DFT results

1. restructured a-SiO₂ terminated by free OH after adsorption of 0.7 HF molecules per nm², lateral cell area of 1.45 nm²: r²SCAN+rVV10 (remark: a rebuilt layer, which a real surface needn't reach; from a provisional projection; one patch of a glass that a learned potential made) ⟨ICOHP⟩ of F–Si bonds, added F bound to 1 Si -9.18 eV, ⟨ICOBI⟩(F–Si), added F, CN_Si = 1 0.69